DFT results

Task: estimate the r²SCAN result for Fr3 I1 O5 in No. 63.
Answer: nearest-neighbour bond length d(I–O) 1.83 Å and nearest-neighbour bond length d(Fr–O) 3.01 Å

Task: estimate the r2SCAN + SOC result for Mg3BN3 in P63/m.
Answer: bandgap (r2SCAN, SOC included) 2.59 eV

Task: estimate the r2SCAN+rVV10 result for C1 Nb2 Se2 in No. 166.
Answer: modulus of rigidity (G) 40.0 GPa, Young's modulus of elasticity 100 GPa, Poisson's ratio ν 0.25, ρ_calc 6.76 g cm⁻³, hydrostatic bulk modulus 49.7 GPa and A^U 8.1

Task: estimate the r²SCAN result for Ge1 In1 Ni1 in No. 216.
Answer: Drude plasma frequency 6.84 eV, Fermi-surface rms average of vF 9.58 ×10⁵ m/s and resistivity–mean free path product (ρλ) 10.5 ×10⁻¹⁶ Ω m²

Q: What does r²SCAN give for CaSiTeO6 in P-31c?
A: The mean Bader charge on calcium atoms is 1.69 e, the mean Bader charge on silicon atoms is 3.32 e, the mean Bader charge on tellurium atoms is 3.45 e and the mean Bader charge on oxygen atoms is -1.41 e.

Task: estimate the r²SCAN result for Au1 In4 Pt1 Sr2 in No. 38.
Answer: optical reflectivity R at 450 nm 57 %, optical reflectivity R at 550 nm 54 %, optical reflectivity R at 633 nm 50 % and optical reflectivity R at 650 nm 51 %

Task: estimate the r2SCAN+U result for Mn1 O7 P2 in No. 176.
Answer: hole eff. mass (ab plane) 4.8 m_0 and hole effective mass along c 4.7 m_0

Q: What does HSE06 give for Br1 Cl1 H1 Rb3 in No. 11?
A: The computed smallest direct band-gap energy Eg,dir is 4.51 eV and the computed fundamental gap including spin–orbit effects is 4.38 eV.